First-principles data

With PBEsol+DMFT, we obtain for Mn8InCo15Si8 (F-43m) a largest lasting moment of a d shell in the paramagnet of 3.334 μB and a largest instantaneous moment of a d shell of 3.528 μB.